{"formula": "Ti6OsSb", "sg": "Pm-3", "xc": "r2SCAN", "ρ [g/cm3]": 7.49, "E_hull (compound itself excluded from the hull) [meV/atom]": 77, "crystal binding energy relative to isolated atoms [eV atom⁻¹]": 5.21, "density of states at the Fermi energy [per eV per atom]": 1.22}
{"formula": "Ba2HfPoO6", "sg": "R-3", "xc": "r2SCAN", "ρ [g/cm3]": 7.99, "E_hull (compound itself excluded from the hull) [meV/atom]": 20, "crystal binding energy relative to isolated atoms [eV atom⁻¹]": 5.75}
{"formula": "Na2AlBS4", "sg": "C2", "xc": "r²SCAN+rVV10", "highest piezoelectric coupling k² for thickness-longitudinal vibration [%]": 7.9, "maximum longitudinal piezoelectric stress coefficient [C/m²]": 0.74, "maximum effective transverse piezoelectric coefficient e31,f [C/m²]": 2.18, "highest thin-film figure of merit for energy harvesting (e31,f²/ε) [GPa]": 41.5}
{"formula": "La4N2Se3", "sg": "C2/c", "xc": "r²SCAN+rVV10", "lattice contribution to the thermal conductivity along the least conducting axis at 300 K, calculated by solving the BTE with the r²SCAN functional [W m-1 K-1]": 2.21, "coherence fraction κC/(κP + κC) at 300 K in vdW-corrected r2SCAN [%]": 8, "mean phonon Γ/ω (r2SCAN+vdW, 300 K) [%]": 1.4, "max-to-min anisotropy ratio of the phonon thermal conductivity at 300 K from r²SCAN BTE calculations": 1.28, "Λ at κ_cum/κL = 0.5 (r2SCAN phonon BTE, 300 K) [nm]": 25.9, "isotopically pure average lattice thermal conductivity at 300 K (r2SCAN, BTE) [W m-1 K-1]": 2.57}
{"formula": "MgCuGa", "sg": "Pnma", "xc": "r²SCAN+rVV10", "ρ [g/cm3]": 5.57, "crystal binding energy relative to isolated atoms [eV atom⁻¹]": 3.17, "density of states at the Fermi energy [per eV per atom]": 0.29}
{"formula": "LiGa(CN)4", "sg": "P-43m", "xc": "r²SCAN+D4", "average volume per atom [Å³ per atom]": 20.5}
{"formula": "Sn(SO4)Cl2", "sg": "P4/n", "xc": "r²SCAN+rVV10, calibrated", "δIS(¹¹⁹Sn) [mm/s]": 0.42}
{"formula": "trigonal BaSi2", "xc": "r²SCAN+rVV10", "net magnetic moment μ [μB per atom]": 0.00}